Formula & System & Functional & Remark & log10[uptake rate on Ru(0001) / uptake rate on Si₃N₄] at 150 °C & log10[uptake rate on Ru(0001) / uptake rate on Si₃N₄] at 250 °C & log10[uptake rate on Ru(0001) / uptake rate on Si₃N₄] at 350 °C \\
\hline
bare Ru(0001) versus amorphous Si3N4 with 4.3 NH2 and 4.3 NH per nm² & initial uptake of tricarbonyl(2,3-dimethylbutadiene)ruthenium after the inhibitor (dimethylamino)trimethylsilane (100 Pa; a full layer wherever it stays), precursor at 10 Pa & transition-state theory on optB88-vdW//r2SCAN+rVV10 (no better than guessing on published processes) & r2SCAN+rVV10 missed its lab check on sticking probabilities; first steps on ideal surfaces, not a film's selectivity; one patch of a glass that a learned potential made; the slab has a lower form; this approach missed its lab check on selectivity; uptake on Ru(0001) is rough & 1.0 & 0.4 & 0.0 \\